As₃BiHf₄Sc₄ in I4mm, #107 | r²SCAN | density 8.785 g/cm³ | mean distance to the nearest neighbour 2.834 Å | lattice constant a 5.748 Å | lattice constant c 15.19 Å | mean distance from Bi to its 9 nearest neighbours 2.965 Å | mean distance from As to its 9 nearest neighbours 2.898 Å
Br₆ReTl₂ in C2/m, #12, selenium substituting for bromine (SeBr) (site 1 of 2), substituted fraction x = 1/24 | HSE06 (remark: not the ground state; doubtful) | calculated widest gap near the Fermi level 1.130 eV